Task: estimate the DFT (LDA) result for ScRhCuAl in F$\bar{4}$3m (remark: doubtful: it includes the strain energy of another functional's geometry).
Answer: enthalpy of formation -0.68 eV atom⁻¹

Task: estimate the PET-OMat-S (machine-learned potential) result for Ga$_{8}$NAs$_{7}$ in R3.
Answer: enthalpy of formation -0.14 eV atom⁻¹

Q: What does DFT (LDA) give for V$_{3}$C$_{2}$ in P4/mbm?
A: The enthalpy of formation is -0.46 eV atom⁻¹.

Q: What does DFT-PBEsol give for Sc$_{2}$GeTe$_{4}$ in I$\bar{4}$m2?
A: The enthalpy of formation is -0.82 eV atom⁻¹.

Q: What does r2SCAN+SOC give for BaZn in P6$_{3}$/mmc (remark: doubtful: it includes the strain energy of another functional's geometry)?
A: The enthalpy of formation is -0.20 eV atom⁻¹.

Task: estimate the DFT (LDA) result for La$_{2}$PdAl$_{6}$ in P$\bar{3}$m1 (remark: doubtful: it includes the strain energy of another functional's geometry).
Answer: enthalpy of formation -0.53 eV atom⁻¹

Task: estimate the DFT-PBEsol result for TaNbO$_{5}$ in P2$_{1}$/m.
Answer: enthalpy of formation -2.80 eV atom⁻¹

Task: estimate the DFT-PBEsol result for TaNb$_{2}$Mo$_{3}$ in Cmm2.
Answer: enthalpy of formation -0.08 eV atom⁻¹

Task: estimate the DFT-HSE06 result for Mg$_{2}$Rh$_{3}$Si in Cmmm (remark: doubtful: it includes the strain energy of another functional's geometry).
Answer: enthalpy of formation -0.94 eV atom⁻¹

Task: estimate the DFT-HSE06 result for Fe3Co2 in P4/mmm (remark: doubtful: it includes the strain energy of another functional's geometry).
Answer: enthalpy of formation -0.32 eV atom⁻¹

Q: What does DFT-HSE06 give for La$_{4}$Ru$_{4}$AlGa in C2?
A: The enthalpy of formation is -0.48 eV atom⁻¹.

Q: What does r2SCAN+D3(BJ) give for Hf5Se6Te4 in Cm?
A: The enthalpy of formation is -1.31 eV atom⁻¹.

Q: What does DFT (LDA) give for Zr4NiZn3 in P4/mmm (remark: doubtful: it includes the strain energy of another functional's geometry)?
A: The enthalpy of formation is -0.29 eV atom⁻¹.

Task: estimate the DFT-HSE06 result for Hf$_{2}$PdCu$_{2}$ in P4/mbm (remark: doubtful: it includes the strain energy of another functional's geometry).
Answer: enthalpy of formation -0.30 eV atom⁻¹

Task: estimate the r2SCAN+D3(BJ) result for Hf$_{2}$ZrS$_{4}$Te$_{2}$ in C2/m.
Answer: enthalpy of formation -1.57 eV atom⁻¹

Task: estimate the DFT-r2SCAN result for CsRbPdSe$_{2}$ in Imm2.
Answer: enthalpy of formation -1.05 eV atom⁻¹

Q: What does DFT (LDA) give for Cs2U2HfTiTe10 in P2/m (remark: doubtful: it includes the strain energy of another functional's geometry)?
A: The enthalpy of formation is -0.76 eV atom⁻¹.

Q: What does DFT (LDA) give for YScO3 in Pmn21 (remark: doubtful: it includes the strain energy of another functional's geometry)?
A: The enthalpy of formation is -3.81 eV atom⁻¹.

Task: estimate the DFT-PBEsol result for AuGaSe2 in Pna21.
Answer: enthalpy of formation -0.30 eV atom⁻¹

Task: estimate the DFT-PBEsol result for V18CuNi2P3 in P3.
Answer: enthalpy of formation -0.39 eV atom⁻¹

Q: What does r2SCAN+SOC give for HfTi2C2N in I4mm?
A: The enthalpy of formation is -1.34 eV atom⁻¹.

Q: What does PET-OMAD-S (machine-learned potential) give for Sr$_{2}$Au$_{3}$ in Cmcm?
A: The enthalpy of formation is -0.68 eV atom⁻¹.

Q: What does DFT-PBEsol give for Zr2HfNbSi4Bi4 in I4mm?
A: The enthalpy of formation is -0.43 eV atom⁻¹.

Q: What does r2SCAN+rVV10 give for MgRuCoSi in F$\bar{4}$3m (remark: doubtful: it includes the strain energy of another functional's geometry)?
A: The enthalpy of formation is -0.30 eV atom⁻¹.